formula; case; theory; remark; result
amorphous SiO2 with 4.1 OH per nm²; inhibitor layer of butyl(dimethylamino)dimethylsilane (bound by SiMe2(nBu)(NMe2) + H* → SiC6H15* + C2H7N), 1.45 nm² cell; optB88-vdW//r2SCAN+rVV10; "r2SCAN+rVV10 missed its lab check on layers' densities and losses; one patch of a glass that a learned potential made; the slab has a lower form"; saturation packing density, limited by available sites or by a loss of over 0.6 eV in energy gain relative to the first molecule 2.1 molecules per nm²
clean molybdenum (110) surface; inhibitor layer of butylamine (bound by BuNH2 → C4H10N* + ½ H2), A = 1.54 nm² per cell; r2SCAN+rVV10; this method missed its lab check on layers' densities and losses; saturation packing density, limited by available sites or by a loss of over 1.2 eV in energy gain relative to the first molecule 5.9 molecules per nm²
clean tungsten (110) surface; inhibitor layer of diethyl disulfide (bound by Et2S2 → 2 C2H5S*), A = 1.48 nm² per cell; r2SCAN+rVV10; this method missed its lab check on layers' densities and losses; saturation packing density, limited by available sites or by a loss of over 2.1 eV in energy gain relative to the first molecule 2.7 molecules per nm²
bare TiN(100) surface; inhibitor layer of 3-hexyne (bound by hexyne → C6H9* + ½ H2), A = 1.78 nm² per cell; optB88-vdW//r2SCAN+rVV10; "r2SCAN+rVV10 missed its lab check on layers' densities and losses; its electronic state is in doubt"; saturation packing density, limited by available sites or by a loss of over 0.5 eV in energy gain relative to the first molecule 2.8 molecules per nm²
amorphous Al2O3 with 7.2 OH per nm²; inhibitor layer of iodoethane (bound by EtI + H* → C2H5* + HI), 1.11 nm² cell; optB88-vdW//r2SCAN+rVV10; "r2SCAN+rVV10 missed its lab check on layers' densities and losses; one patch of a glass that a learned potential made; the full layer is unfavourable at 200 °C and 100 Pa; the slab has a lower form"; saturation packing density, limited by available sites or by a loss of over 0.6 eV in energy gain relative to the first molecule 4.5 molecules per nm²
amorphous HfO2 with 6.7 OH per nm²; inhibitor layer of pentanenitrile (bound by BuCN + H* → C5H10N*), 1.19 nm² cell; optB88-vdW//r2SCAN+rVV10; "r2SCAN+rVV10 missed its lab check on layers' densities and losses; one patch of a glass that a learned potential made; this layer may not form"; saturation packing density, limited by available sites or by a loss of over 0.5 eV in energy gain relative to the first molecule 4.2 molecules per nm²
amorphous Si3N4 with 4.3 NH2 and 4.3 NH per nm²; inhibitor layer of butanal (bound by butanal → C4H8O*, opening a bond of the surface), 1.16 nm² cell; optB88-vdW//r2SCAN+rVV10; "r2SCAN+rVV10 missed its lab check on layers' densities and losses; one more molecule would fit; one patch of a glass that a learned potential made; the slab has a lower form; this layer may not form"; saturation packing density, limited by available sites or by a loss of over 0.5 eV in energy gain relative to the first molecule 1.7 molecules per nm²
clean ruthenium (0001) surface; inhibitor layer of butylphosphonic acid (bound by BuPO3H2 → PC4H10O3* + ½ H2), A = 1.57 nm² per cell; optB88-vdW//r2SCAN+rVV10; r2SCAN+rVV10 missed its lab check on layers' densities and losses; saturation packing density, limited by available sites or by a loss of over 1.7 eV in energy gain relative to the first molecule 5.7 molecules per nm²
bare Cu(111); inhibitor layer of N,N-dimethylaniline (bound by PhNMe2 → C8H10N* + ½ H2), 1.48 nm² cell; RPBE//r2SCAN+rVV10; "r2SCAN+rVV10 missed its lab check on layers' densities and losses; the full layer is unfavourable at 200 °C and 100 Pa; this layer may not form"; saturation packing density, limited by available sites or by a loss of over 0.5 eV in energy gain relative to the first molecule 2.7 molecules per nm²
amorphous WO₃, OH coverage 4.1 nm⁻² (native WOx model); inhibitor layer of acetic acid (bound by AcOH + OH* → C2H3O2* + H2O), A = 1.46 nm² per cell; optB88-vdW//r2SCAN+rVV10; "r2SCAN+rVV10 missed its lab check on layers' densities and losses; another form might fill its gaps; one patch of a glass that a learned potential made"; saturation packing density, limited by available sites or by a loss of over 0.5 eV in energy gain relative to the first molecule 3.4 molecules per nm²
a-Ta₂O₅ with a surface OH coverage of 4.7 per nm²; inhibitor layer of acetylacetone (enol) (bound by Hacac + OH* → C5H7O2* + H2O), A = 1.27 nm² per cell; optB88-vdW//r2SCAN+rVV10; "r2SCAN+rVV10 missed its lab check on layers' densities and losses; one patch of a glass that a learned potential made; the slab has a lower form"; saturation packing density, limited by available sites or by a loss of over 1.0 eV in energy gain relative to the first molecule 3.1 molecules per nm²